DFT (PBEsol) predicts that the band of the scissor of NH2 bonded to Hf and N (one mode per cell) at the reacting site after the step O-HfCl3* + N2H4 → O-HfCl2(NHNH2)* + HCl (earlier: HfCl4 binds at O-H and loses Cl as HCl) on α-cristobalite SiO2(101) with a single-silanol density of 4.9 nm⁻² (simulation cell of 1.6 nm²) (remark: such values missed their lab check in r2SCAN+rVV10; the product may have lower forms) has a wave number (harmonic) of 1566 cm⁻¹.
r2SCAN+rVV10 gives the band of the wag of SbH2 bonded to Ge (one mode per cell) at the reacting site after the step SbH3(g) → SbH2* + H* (at the two atoms of one dimer (bare Ge and bare Ge)) on otherwise H-passivated Si(001)-(2×1) surface (simulation cell of 2.4 nm²) (remark: the product may have lower forms) a wave number (harmonic) of 505 cm⁻¹ and a harmonic frequency ω of the deuterated analog (D for H) of 363 cm⁻¹.